First-principles data

Calculations on C₁₂H₁₄N₄O₆Hg (space group P-1) with rVV10 (remark: without LO-TO splitting) yield a highest optical phonon frequency at Γ of 3372 cm-1. Calculations on InAlTeS₂ (space group Cm) with DFT-LDA (remark: doubtful: the gap is so narrow that the bands may be inverted) yield an average electron effective mass of 0.14 m0. With DFT (r2SCAN), we obtain for Ti₃TaCo₄Ge₄ (space group Pmm2) (remark: doubtful: it includes the strain energy of another functional's geometry) an E_f of -0.25 eV/atom. Calculations on Fr₃HCl₂ (space group P-3m1) with DFT (r2SCAN) yield a cell volume per atom of 42.3 Å3/atom. Calculations on AgNaIn₂S₄ (space group I-42m) with hybrid DFT (HSE06) yield a density of 3.960 g cm⁻³, a mean nearest-neighbor separation of 2.522 angstrom, an a of 5.660 angstrom, a cell length c of 12.79 angstrom and a mean distance between the sulfur site and the 4 closest atoms of 2.565 angstrom. Calculations on Co₅Pd (space group P4/mmm) (+1.5% biaxial strain in the (110) plane) with SevenNet-l3i5 (machine-learned potential) yield a strain-induced change in total energy of 2.765 meV/atom and an avg. in-plane stress (+ = tension) of 2.451 GPa. Calculations on HfZrAl (space group P6₃/mmc) with DFT (PBEsol) yield a bulk elastic modulus of 114 GPa. Calculations on Hf₂Zr₂C₃O (space group R-3m) (at 15 GPa) with DFT (r2SCAN) yield a cell volume per atom of 11.9 Å3/atom. With DFT (r2SCAN), we obtain for Mg₂Ag₃Cd₃ (space group P-6m2) (+1.6% uniaxial strain along [1-100]) a N(E) within ~0.2 eV of EF of 0.299 states/eV per atom, a strain-induced change in total energy of 1.172 meV/atom and a uniaxial stress σ (positive in tension) of 1.319 GPa. Calculations on ScPt₅In₂ (space group I4/mmm) with TPSS yield a N(E) within ~0.2 eV of EF of 0.280 states/eV per atom. With DFT-LDA, we obtain for NbMo₃Se₇Te (space group P3m1) (remark: doubtful: it includes the strain energy of another functional's geometry) an E_f of -0.69 eV/atom. With r2SCAN+D3(BJ), we obtain for C₉H₅N (space group P-1) (+3% biaxial strain in the (010) plane, other dimensions held) a theoretical Eg^dir of 3.195 eV. With hybrid DFT (HSE06), we obtain for Ba₄Ca₂SnGeTe₈ (space group C2/m) (+1.5% shear strain between [001] and [010]) a theoretical band gap of 2.07 eV. Calculations on Cd₅BeS₃Te₃ (space group Cm) (-3.6% biaxial strain in the (001) plane, other dimensions held) with SevenNet-l3i5+D3(BJ) (machine-learned potential) yield a strain-induced change in total energy of 26.48 meV/atom and an avg. in-plane stress (+ = tension) of -4.591 GPa. Calculations on NbP2 (space group C2/m) (-2% biaxial strain in the (010) plane) with DFT (r2SCAN) yield a distance from niobium to the furthest atom in its first coordination sphere of 3.337 angstrom and an out-of-plane strain normal to (010) of 1.337 %. Calculations on rhombohedral BaBiO₃ with DFT (PBEsol) yield an E_f of -1.89 eV/atom.